DFT results

Calculations on the gas-phase reaction InBr3(AsH3) → InBr3 + AsH3 with CCSD(T)//PBE0-D3(BJ) yield a bond dissociation energy at 298 K (as an enthalpy) of 49.5 kJ mol⁻¹.
Calculations on the gas-phase reaction RuCp(SiH3)(CO)2 → Ru(SiH3)(CO)2 + Cp with PBE0-D3(BJ) (remark: not checked against measurements) yield a bond dissociation energy at 298 K (as an enthalpy) of 448.1 kJ mol⁻¹ and a ΔrS(298 K, 1 bar) of 225 J/(mol K).
Calculations on the gas-phase reaction SiMe3(acac) → SiMe2(acac) + Me (acac: acetylacetonato) with PBE0-D3(BJ) yield a bond dissociation energy at 298 K (as an enthalpy) of 171.2 kJ mol⁻¹ and a ΔrS(298 K, 1 bar) of 136 J/(mol K).
Calculations on the gas-phase reaction Zr(OH) → Zr + OH with CCSD(T)//PBE0-D3(BJ) (remark: not checked against measurements; spin-orbit coupling is treated only roughly; a ground state's spin is unsure) yield a bond dissociation energy at 298 K (as an enthalpy) of 508.5 kJ mol⁻¹.
With ωB97M-V//PBE0-D3(BJ), we obtain for the gas-phase reaction Ti(OMe)4(PMe3) → Ti(OMe)4 + PMe3 (remark: not checked against measurements) a bond dissociation energy at 298 K (as an enthalpy) of 34.1 kJ mol⁻¹, a Gibbs free energy change of the reaction at 298 K and 1 bar of -16 kJ mol⁻¹, a Gibbs free energy change of the reaction at 500 K and 1 bar of -49 kJ mol⁻¹ and a Gibbs free energy change of the reaction at 700 K and 1 bar of -82 kJ mol⁻¹.
With ωB97M(2)//PBE0-D3(BJ), we obtain for the gas-phase reaction GeH3(OEt) → GeH2(OEt) + H a bond dissociation energy at 298 K (as an enthalpy) of 349.6 kJ mol⁻¹.
Calculations on the gas-phase reaction Cr(C6H6)(CO)3 → Cr(CO)3 + C6H6 with PBE0-D3(BJ) (remark: not checked against measurements; a ground state's spin is unsure) yield a bond dissociation energy at 298 K (as an enthalpy) of 264.3 kJ mol⁻¹ and a ΔrS(298 K, 1 bar) of 223 J/(mol K).
Calculations on the gas-phase reaction AsH2(hmds) → AsH2 + hmds (hmds: bis(trimethylsilyl)amido) with CCSD(T)//PBE0-D3(BJ) (remark: not checked against measurements) yield a bond dissociation energy at 298 K (as an enthalpy) of 290.1 kJ mol⁻¹.
With PBE0-D3(BJ), we obtain for the gas-phase reaction GaMe3(py) → GaMe3 + pyridine (py: pyridine) (remark: this method missed its lab check) a bond dissociation energy at 298 K (as an enthalpy) of 75.5 kJ mol⁻¹ and a ΔrS(298 K, 1 bar) of 162 J/(mol K).
Calculations on the gas-phase reaction TiF2Cl2 → TiF2Cl + Cl with ωB97M(2)//PBE0-D3(BJ) yield a bond dissociation energy at 298 K (as an enthalpy) of 383.6 kJ mol⁻¹.
With ωB97M(2)//PBE0-D3(BJ), we obtain for the gas-phase reaction InMe2(NEt2) → InMe(NEt2) + Me (remark: not checked against measurements) a bond dissociation energy at 298 K (as an enthalpy) of 270.5 kJ mol⁻¹.
Calculations on the gas-phase reaction TaF4(NiPr2) → TaF4 + NiPr2 with r2SCAN-D4//PBE0-D3(BJ) (remark: not checked against measurements) yield a bond dissociation energy at 298 K (as an enthalpy) of 342.2 kJ mol⁻¹.
Calculations on the gas-phase reaction TiH → Ti + H with ωB97M-V//PBE0-D3(BJ) (remark: not checked against measurements; a ground state's spin is unsure) yield a bond dissociation energy at 298 K (as an enthalpy) of 224.9 kJ mol⁻¹, a Gibbs free energy change of the reaction at 298 K and 1 bar of 200 kJ mol⁻¹, a Gibbs free energy change of the reaction at 500 K and 1 bar of 183 kJ mol⁻¹ and a Gibbs free energy change of the reaction at 700 K and 1 bar of 164 kJ mol⁻¹.
With PBE0-D3(BJ), we obtain for the gas-phase reaction GaH2(NMe2) → GaH2 + NMe2 (remark: not checked against measurements) a bond dissociation energy at 298 K (as an enthalpy) of 324.2 kJ mol⁻¹ and a ΔrS(298 K, 1 bar) of 181 J/(mol K).
With ωB97M(2)//PBE0-D3(BJ), we obtain for the gas-phase reaction NbF5(OH2) → NbF5 + H2O (remark: not checked against measurements) a bond dissociation energy at 298 K (as an enthalpy) of 79.6 kJ mol⁻¹.
With ωB97M-V//PBE0-D3(BJ), we obtain for the gas-phase reaction BCl2(NH2) → BCl(NH2) + Cl (remark: not checked against measurements) a bond dissociation energy at 298 K (as an enthalpy) of 513.3 kJ mol⁻¹, a Gibbs free energy change of the reaction at 298 K and 1 bar of 471 kJ mol⁻¹, a Gibbs free energy change of the reaction at 500 K and 1 bar of 442 kJ mol⁻¹ and a Gibbs free energy change of the reaction at 700 K and 1 bar of 413 kJ mol⁻¹.